Calculated properties

crystal  symmetry  case  functional  remark  result
the gas-phase dissociation Ru(allyl)Br(CO) → Ru(allyl)(CO) + Br  -  -  CCSD(T)//ωB97X-D3(BJ)  not checked against measurements; some of this molecule's thresholds have a large triples correction  bond dissociation energy (BDE) at 0 K 3.61 eV
Si(110) covered by 1 ML H (one per top Si atom)  -  etch step (*Si)(*SiH)2SiI + I(g) → (*SiH)2SiI2 + *Si• (I• breaking the Si-Si back bond), 1.25 nm² cell  HSE06-D3(BJ)//r2SCAN+rVV10  this method missed its lab check on barriers; semilocal DFT tends to lower or remove radicals' barriers; without the halogen atom's spin-orbit coupling  energy of the transition state relative to the isolated reactants 0.19 eV
aqueous conversion of [Ce(C4H5NO4)(H2O)6]⁺ (tricapped trigonal prismatic, doublet, ligand bound by 1 amine N and 2 carboxyl O) to [Ce(C4H6NO4)(OH)(H2O)5]⁺ (capped octahedral, doublet, ligand bound by 1 carboxyl O, protonated at amine N)  -  balanced by liquid water; ligand, in any protonation state: iminodiacetate  r2SCAN-D4/SMD//B3LYP-D4 with no outer waters  not checked against measurements; a structure keeps a stray imaginary mode; Ce's f orbital was held fixed, which can move it by several kJ/mol  ΔG⦵ at 25 °C 27.8 kJ mol⁻¹
solid Ca(C5Me5)2(thf)2  -  molecular crystal, space group C2/c, 4 formula units per primitive cell, hypothetical packing copied from the Sr analogue  rev-vdW-DF2  -  mean Ca–O bond distance 2.471 Å; mean Ca–C bond distance 2.731 Å; minimum intermolecular C–H distance 2.43 Å; intermolecular d_min(H···H) 2.12 Å; intermolecular d_min(C···C) 3.33 Å
HCl-covered 4H-SiC(11-20) (14.9 HCl per nm², starting from the bare surface)  -  reaction HCl(g) → HCl(surface, split or whole), 1.07 nm² cell  rev-vdW-DF2//r2SCAN+rVV10  r2SCAN+rVV10 missed its lab check on metals; a rebuilt layer, which a real surface needn't reach  coverage-averaged reaction energy, 0 → this coverage -1.88 eV; average ΔE of reaction over the coverage range from 11.2 per nm² to the present coverage -0.52 eV
Ir(111)-(2×2)-O (θ = 1/4, fcc sites)  -  surface Ir atom (bonded to 9 Ir, and to Br of the adsorbate; 1.2 Å below the adsorbate-free surface's top heavy atom; one of 4 alike) beside reacted SiBr4 (split into Br2Si (on Ir and O) and 2 × Br (on Ir)), coverage 0.98 per nm²  r2SCAN+rVV10  other products may be lower  smallest bond length d(Ir–Ir) 2.65 Å; maximum Ir–Ir bond length 2.78 Å; d(Ir–Br_ads) 2.62 Å
amorphous In-Ga-O with In:Ga = 3:1  -  O atom (bonded to 3 In and 1 Ga; 2.73 Å from the defect) at an O vacancy holding two H (charge +2; as one H on metal and a hydroxyl; the missing O was bonded to 3 In and 1 Ga; nearest metals Ga at 2.0 Å, In at 2.1 Å, In at 2.2 Å, In at 2.4 Å and In at 3.6 Å)  HSE06 on r2SCAN geometries  such values missed their lab check; a learned potential made the glass  NQCC C_Q for ¹⁷O -2.67 MHz
AlN  P63mc  O interstitial at the c-screw threading dislocation, Burgers vector [0001], line along [0001], lowest core structure found, one defect per 10.0 Å of line  r2SCAN  -  nearest-neighbor distance of O at the dislocation core, charge state 0 1.74 Å; Löwdin Q(O), core site, charge state 0 -0.83 e; distance r from the core center, most stable site, charge state 0 0.9 Å; percentage excess in Voronoi volume, in the pristine core, at its preferred site in charge state 0 0.6 %
m-ZrO2  -  complex of a chlorine-on-oxygen substitution and a tantalum-on-zirconium substitution, charge -1, spin 1/2, on the O site with 3 Zr at a mean 2.09 Å, about C1 symmetry, nucleus: O with 3 Zr at 2.04 to 2.15 Å, 3.44 Å from the atom with the most spin  r2SCAN on HSE06 geometries  this charge is never the stable one; in a test radical the isotropic part was over 25% off the all-electron value  ¹⁷O isotropic hyperfine coupling constant -5.55 MHz; A_dip(¹⁷O) (A∥ = A_iso + 2A_dip) -2.04 MHz
tetragonal (P42/nmc) Hf0.5Zr0.5O2 with Ho on 12.5% of the cation sites and compensating vacancies on 3.12% of the O sites  -  stress-free, one quasi-random Hf14Zr14Ho4O62 cell  LDA  not checked against measurements; 4f levels left out  calculated band-gap energy (counting any defect levels) 4.02 eV
amorphous In-Ga-O with In:Ga = 1:1  -  O atom (bonded to 3 In and 1 Ga; 3.74 Å from the defect) at an O vacancy (charge 0; the missing O was bonded to 3 In and 1 Ga; nearest metals Ga at 1.6 Å, In at 2.1 Å, In at 2.6 Å, In at 2.6 Å and Ga at 3.6 Å)  LAK on r2SCAN geometries  such values missed their lab check; a learned potential made the glass  NQCC C_Q for ¹⁷O -1.52 MHz
α-Al2O3  R-3c  complex of a hafnium-on-aluminum substitution and interstitial hydrogen, charge +1, spin 1/2, about C1 symmetry, nucleus: Al with 6 O at 1.84 to 2.01 Å, 3.49 Å from the atom with the most spin  HSE06  this charge is never the stable one; the isotropic part lacks core polarization  isotropic component of the aluminum-27 hyperfine interaction 5.35 MHz; axial part b of the aluminum-27 hyperfine interaction (A∥ = A_iso + 2b) 1.02 MHz